Relaxed structures from a DFT study of CoCp(CO)2 adsorbed on AlN(0001), with NH2 on three in four of the top Al atoms and NH3 on the rest

They can include metastable forms and reference structures, such as a clean host or a free molecule. Learned potentials proposed many of the starting structures, and made any amorphous part.

A slab (Al48C7CoH41N60O2), relaxed in r2SCAN+rVV10 with the first 57 atoms held:
159
Lattice="10.7517 0 0 -5.3759 9.3113 0 0 0 33" pbc="T T F"
H 1.787 0.009 5
H -0.886 1.552 5
H 1.786 3.095 5
H 7.163 3.113 5
H 4.49 4.656 5
H 1.787 6.216 5
H 7.163 6.199 5
H -0.885 7.759 5
H 1.787 9.303 5
N 7.169 0.002 6.022
N 4.48 1.552 6.023
N 9.854 1.552 6.022
N 1.793 3.106 6.022
N 7.169 3.103 6.022
N -0.896 4.656 6.023
N 4.478 4.656 6.022
N -3.583 6.209 6.023
N 1.793 6.206 6.022
N -0.897 7.76 6.023
N 4.48 7.759 6.023
N -3.583 9.31 6.023
Al 3.621 0.063 6.587
Al 0.896 1.552 6.617
Al 6.199 1.552 6.587
Al 3.62 3.041 6.587
Al -1.755 3.167 6.587
Al 0.823 4.656 6.587
Al 6.272 4.656 6.617
Al -1.755 6.144 6.587
Al 3.62 6.271 6.587
Al 0.896 7.76 6.617
Al 6.199 7.759 6.587
Al 3.621 9.248 6.587
N 3.584 0 8.482
N 8.96 0 8.482
N 0.896 1.552 8.482
N 6.272 1.552 8.482
N -1.792 3.104 8.482
N 3.584 3.104 8.482
N 0.896 4.656 8.482
N 6.272 4.656 8.482
N -1.792 6.207 8.482
N 3.584 6.207 8.482
N -4.48 7.759 8.482
N 0.896 7.759 8.482
Al 1.792 0 9.07
Al 7.168 0 9.07
Al -0.896 1.552 9.07
Al 4.48 1.552 9.07
Al 1.792 3.104 9.07
Al 7.168 3.104 9.07
Al -0.896 4.656 9.07
Al 4.48 4.656 9.07
Al -3.584 6.207 9.07
Al 1.792 6.207 9.07
Al -0.896 7.759 9.07
Al 4.48 7.759 9.07
N 1.79 0.006 10.945
N 7.163 6.203 10.945
N -0.888 7.756 10.945
N -0.893 1.549 10.952
N 4.481 1.555 10.957
N 1.787 3.103 10.951
N 7.169 3.108 10.952
N -0.894 4.654 10.958
N 4.483 4.652 10.951
N 1.794 6.212 10.952
N 4.477 7.759 10.958
N 1.788 9.309 10.952
Al -1.791 9.304 11.549
Al 8.953 0.003 11.568
Al 0.895 1.554 11.58
Al 6.279 1.556 11.567
Al 3.576 3.107 11.566
Al 8.961 3.097 11.568
Al 0.903 4.661 11.568
Al 6.271 4.654 11.582
Al -1.798 6.211 11.553
Al 3.585 6.199 11.568
Al -4.475 7.761 11.551
Al 0.899 7.759 11.584
N -1.804 6.212 13.429
N -4.472 7.766 13.425
N -1.788 9.299 13.422
N 0.896 1.553 13.458
N 6.276 1.564 13.451
N -1.781 3.095 13.453
N 3.564 3.1 13.451
N 0.902 4.674 13.454
N 6.271 4.655 13.461
N 3.597 6.193 13.453
N 0.899 7.759 13.463
N 3.572 9.308 13.453
Al 4.474 1.545 13.965
Al -0.899 4.665 13.972
Al 4.488 7.758 13.971
Al 1.802 0.002 14.05
Al 7.154 0.006 14.095
Al 9.859 1.537 14.088
Al 1.768 3.109 14.085
Al 7.18 3.114 14.09
Al 4.487 4.632 14.086
Al 1.81 6.224 14.09
Al 7.158 6.213 14.065
Al -0.895 7.75 14.06
N 1.868 0.081 15.913
N 7.004 0.061 15.938
N 9.902 1.387 15.938
N 4.418 1.477 15.893
N 1.577 3.171 15.929
N 7.292 3.232 15.931
N 4.529 4.443 15.928
N -0.951 4.757 15.905
N 7.043 6.246 15.928
N 1.928 6.365 15.93
N -0.879 7.658 15.927
N 4.571 7.754 15.904
H 1.024 0.575 16.2
H 5.209 0.905 16.212
H 3.522 1.032 16.18
H -1.851 4.357 16.204
H -0.894 5.759 16.18
H 5.406 7.197 16.184
H -0.054 8.166 16.247
H 4.674 8.729 16.216
H 4.504 2.43 16.261
H -0.175 4.21 16.286
H 7.049 5.281 16.253
H 3.701 7.358 16.269
H -1.653 8.168 16.339
H 7.155 0.918 16.448
H 9.05 1.147 16.424
H -0.351 2.118 16.431
H 7.922 2.639 16.449
H 6.429 3.34 16.448
H 1.772 4.062 16.367
H 3.657 4.214 16.383
H -2.903 6.659 16.384
H -3.6 8.482 16.352
H 1.941 2.438 16.526
H 5.028 5.104 16.509
H 2.56 5.777 16.453
H 1.105 6.526 16.495
H 1.963 8.581 16.473
H 0.904 1.127 18.348
H -2.351 8.81 18.542
O 6.059 2.179 18.813
O 2.879 4.887 18.841
C 4.946 2.171 19.11
C 3.048 3.783 19.129
C 1.554 1.023 19.203
C 2.661 0.166 19.308
Co 3.291 2.143 19.555
C 1.469 1.772 20.427
C 3.257 0.37 20.605
H 0.736 2.534 20.642
H -1.236 9.179 20.97
C 2.497 1.335 21.31
H 2.686 1.701 22.305

A slab (Al48C7CoH41N60O2), relaxed in r2SCAN+rVV10 with the first 57 atoms held:
159
Lattice="10.7517 0 0 -5.3759 9.3113 0 0 0 33" pbc="T T F"
H 1.787 0.009 5
H -0.886 1.552 5
H 1.786 3.095 5
H 7.163 3.113 5
H 4.49 4.656 5
H 1.787 6.216 5
H 7.163 6.199 5
H -0.885 7.759 5
H 1.787 9.303 5
N 7.169 0.002 6.022
N 4.48 1.552 6.023
N 9.854 1.552 6.022
N 1.793 3.106 6.022
N 7.169 3.103 6.022
N -0.896 4.656 6.023
N 4.478 4.656 6.022
N -3.583 6.209 6.023
N 1.793 6.206 6.022
N -0.897 7.76 6.023
N 4.48 7.759 6.023
N -3.583 9.31 6.023
Al 3.621 0.063 6.587
Al 0.896 1.552 6.617
Al 6.199 1.552 6.587
Al 3.62 3.041 6.587
Al -1.755 3.167 6.587
Al 0.823 4.656 6.587
Al 6.272 4.656 6.617
Al -1.755 6.144 6.587
Al 3.62 6.271 6.587
Al 0.896 7.76 6.617
Al 6.199 7.759 6.587
Al 3.621 9.248 6.587
N 3.584 0 8.482
N 8.96 0 8.482
N 0.896 1.552 8.482
N 6.272 1.552 8.482
N -1.792 3.104 8.482
N 3.584 3.104 8.482
N 0.896 4.656 8.482
N 6.272 4.656 8.482
N -1.792 6.207 8.482
N 3.584 6.207 8.482
N -4.48 7.759 8.482
N 0.896 7.759 8.482
Al 1.792 0 9.07
Al 7.168 0 9.07
Al -0.896 1.552 9.07
Al 4.48 1.552 9.07
Al 1.792 3.104 9.07
Al 7.168 3.104 9.07
Al -0.896 4.656 9.07
Al 4.48 4.656 9.07
Al -3.584 6.207 9.07
Al 1.792 6.207 9.07
Al -0.896 7.759 9.07
Al 4.48 7.759 9.07
N 1.791 0.006 10.945
N 7.163 6.202 10.946
N -0.889 7.756 10.946
N -0.893 1.549 10.951
N 4.481 1.554 10.957
N 1.787 3.104 10.951
N 7.169 3.109 10.952
N -0.895 4.654 10.959
N 4.484 4.652 10.951
N 1.794 6.212 10.951
N 4.478 7.759 10.958
N 1.787 9.31 10.951
Al 8.953 0.003 11.566
Al 0.895 1.554 11.579
Al 6.279 1.556 11.567
Al 3.577 3.108 11.565
Al 8.96 3.097 11.569
Al 0.902 4.662 11.568
Al 6.271 4.654 11.585
Al -1.798 6.211 11.555
Al 3.585 6.198 11.567
Al -4.473 7.761 11.552
Al 0.898 7.759 11.582
Al -1.791 9.304 11.55
N 3.566 3.1 13.449
N -1.804 6.212 13.43
N -4.47 7.767 13.427
N -1.788 9.3 13.424
N 3.571 9.307 13.45
N 0.896 1.553 13.457
N 6.276 1.565 13.45
N -1.782 3.095 13.455
N 0.902 4.676 13.453
N 6.271 4.654 13.466
N 3.598 6.192 13.452
N 0.898 7.758 13.461
Al 4.476 1.547 13.964
Al -0.898 4.665 13.974
Al 4.489 7.757 13.967
Al 1.802 0.005 14.054
Al 7.154 0.004 14.088
Al 9.859 1.535 14.087
Al 1.769 3.109 14.079
Al 7.181 3.112 14.096
Al 4.485 4.632 14.088
Al 1.811 6.225 14.09
Al 7.16 6.214 14.067
Al -0.895 7.751 14.062
N 1.888 0.082 15.917
N 6.997 0.075 15.932
N 9.908 1.377 15.932
N 4.415 1.479 15.896
N 1.582 3.173 15.916
N 7.281 3.218 15.938
N 4.53 4.448 15.931
N -0.936 4.758 15.906
N 7.047 6.245 15.932
N 1.944 6.372 15.93
N -0.854 7.649 15.925
N 4.575 7.765 15.9
H 1.055 0.565 16.25
H 5.21 0.905 16.209
H 3.51 1.026 16.153
H -1.832 4.375 16.23
H 7.051 5.276 16.248
H -0.861 5.761 16.179
H 5.411 7.21 16.181
H -0.032 8.165 16.239
H 4.675 8.75 16.19
H 4.496 2.434 16.259
H -0.163 4.199 16.277
H 3.703 7.368 16.264
H -3.548 8.477 16.349
H 7.184 0.957 16.389
H 9.058 1.175 16.437
H -0.309 2.079 16.427
H 1.778 4.057 16.366
H 3.668 4.221 16.407
H 2.574 5.769 16.439
H -2.898 6.648 16.395
H -1.628 8.12 16.38
H 1.878 2.427 16.532
H 7.951 2.701 16.485
H 6.424 3.345 16.461
H 5.046 5.104 16.503
H 1.121 6.528 16.498
H 1.988 8.618 16.478
H 3.191 0.402 18.35
H -4.705 8.844 18.579
O -1.314 3.041 18.818
O 2.526 4.595 18.877
C -0.27 2.671 19.133
C 2.564 0.5 19.221
C 2.029 3.598 19.177
C 1.241 0.044 19.34
Co 1.284 2.116 19.597
C 2.899 1.174 20.446
C 0.757 0.418 20.646
H 3.84 1.661 20.652
H 10.517 0.222 21.023
C 1.795 1.084 21.341
H 1.747 1.484 22.34
